Simulation summary

crystal & space group & system & functional & average DOS within approximately ±0.2 eV of the Fermi level [states/eV per atom] & energy difference ΔE with respect to the unstrained lattice [meV/atom] & ⟨σ$_∥$⟩ (tension positive) [GPa] \\
\hline
monoclinic Ir$_2$NiCu$_2$Al$_5$ & Cm & +3% biaxial strain in the (010) plane & r2SCAN meta-GGA & 0.355 & 19.02 & 6.841 \\